Calculated properties

compound	space group	method	volume per atom [Å³ per atom]
monoclinic Ba<sub>2</sub>N<sub>2</sub>F	C2/c, monoclinic	PET-MAD-S 1.6 (machine-learned potential)	21.4
tetragonal intermetallic MgZr<sub>2</sub>Rh	P4mm, tetragonal	MACE-MPA-0 (machine-learned potential)	19.6